Compound  Symmetry  Case  Theory  Remark  Result
SrZrWO6 (strontium zirconium tungsten oxide)  P312, trigonal  -  r²SCAN  doubtful  directionally averaged hole effective mass (harmonic mean) 3.233 m_0
KO (potassium oxide)  Cmce, orthorhombic  +0.75% uniaxial strain along [100]  GGA-PBEsol  -  directionally averaged hole effective mass (harmonic mean) 3.772 m_0; strain energy per atom 0.140 meV atom⁻¹; σ_uniaxial (tensile > 0) 0.413 GPa
InHOSe  P21/m  -  EV93  doubtful  directionally averaged hole effective mass (harmonic mean) 0.547 m_0
γ-PbGe4O9  -  +3.6% uniaxial strain along [100]  GGA-PBEsol  doubtful  directionally averaged hole effective mass (harmonic mean) 2.823 m_0
α-cristobalite SiO2  P41212, tetragonal  -  mBEEF  -  directionally averaged hole effective mass (harmonic mean) 1.794 m_0
ZrPtS4 (zirconium platinum sulfide)  P2/m, monoclinic  +2% biaxial strain in the (100) plane, other dimensions held  r²SCAN+D3(BJ)  -  directionally averaged hole effective mass (harmonic mean) 0.729 m_0; strain energy per atom 7.835 meV atom⁻¹; average of the two in-plane principal stresses (tension taken as positive) 3.040 GPa
Zn4SeTe2S  Cm  -0.8% uniaxial strain along [001]  r²SCAN  -  directionally averaged hole effective mass (harmonic mean) 0.341 m_0; strain energy per atom 0.411 meV atom⁻¹; σ_uniaxial (tensile > 0) -0.605 GPa
Cs2N3Br  P4/mbm  -  GGA-PBEsol  doubtful  directionally averaged hole effective mass (harmonic mean) 3.093 m_0
BeP2 (beryllium phosphide)  P21/c, monoclinic  +1% biaxial strain in the (010) plane  r²SCAN  -  directionally averaged hole effective mass (harmonic mean) 0.435 m_0; strain energy per atom 1.948 meV atom⁻¹; average of the two in-plane principal stresses (tension taken as positive) 1.944 GPa
SiP2O7  P63/m  -2% biaxial strain in the (0001) plane  WC  -  directionally averaged hole effective mass (harmonic mean) 1.843 m_0
PF3  Ama2, orthorhombic  -0.75% biaxial strain in the (100) plane  PBEsol+D3  doubtful  directionally averaged hole effective mass (harmonic mean) 6.197 m_0
C12H12N2Te2  P-1, triclinic  at 3 GPa  rVV10  doubtful: the cell isn't fully relaxed  directionally averaged hole effective mass (harmonic mean) 0.811 m_0
C4H10N2O4  P212121, orthorhombic  -0.5% biaxial strain in the (001) plane  rVV10  -  directionally averaged hole effective mass (harmonic mean) 4.720 m_0; strain energy per atom 0.062 meV atom⁻¹; average of the two in-plane principal stresses (tension taken as positive) -0.241 GPa
NaIn2I3 (sodium indium iodide)  Immm, orthorhombic  -  r²SCAN  -  directionally averaged hole effective mass (harmonic mean) 0.463 m_0
LiYbTe2 (lithium ytterbium telluride)  Fd-3m, cubic  -  GGA-PBEsol  -  directionally averaged hole effective mass (harmonic mean) 0.326 m_0; G_Hill 24.45 GPa; E_VRH 60.39 GPa; total energy with respect to the R-3m-ordered phase 0.019 meV atom⁻¹; Poisson's ratio (Hill) 0.235; speed of sound (longitudinal, polycrystalline) 3.228 km/s
Sr5N2Se2  C2/m  +3% biaxial strain in the (001) plane  r²SCAN  -  directionally averaged hole effective mass (harmonic mean) 1.658 m_0; strain energy per atom 14.51 meV atom⁻¹; average of the two in-plane principal stresses (tension taken as positive) 2.895 GPa
C6H7N3O3  P21/c, monoclinic  +1.6% biaxial strain in the (001) plane, other dimensions held  rVV10  doubtful  directionally averaged hole effective mass (harmonic mean) 5.637 m_0
Sn2La2O7 pyrochlore  -  -3% uniaxial strain along [001], other dimensions held  WC  -  directionally averaged hole effective mass (harmonic mean) 0.994 m_0
SnCd4SiO8  P3m1, trigonal  -  r²SCAN  -  directionally averaged hole effective mass (harmonic mean) 1.505 m_0
K3NaNb4O12 (potassium sodium niobium oxide)  Im-3m, cubic  -2.4% biaxial strain in the (111) plane  GGA-PBEsol  doubtful  directionally averaged hole effective mass (harmonic mean) 1.470 m_0
Cd5Mg2STe6  Cm, monoclinic  -  r²SCAN  -  directionally averaged hole effective mass (harmonic mean) 0.456 m_0
Zn8SSe2Te5  Pmm2  -  AM05  -  directionally averaged hole effective mass (harmonic mean) 0.254 m_0
Cu4TlRbCl4I2  Pm, monoclinic  -  GGA-PBEsol  doubtful: two programs disagree under PBEsol  directionally averaged hole effective mass (harmonic mean) 7.146 m_0
InAl5N6 (indium aluminum nitride)  P3m1, trigonal  -2% biaxial strain in the (0001) plane  GGA-PBEsol  -  directionally averaged hole effective mass (harmonic mean) 0.753 m_0; strain energy per atom 11.85 meV atom⁻¹; average of the two in-plane principal stresses (tension taken as positive) -8.571 GPa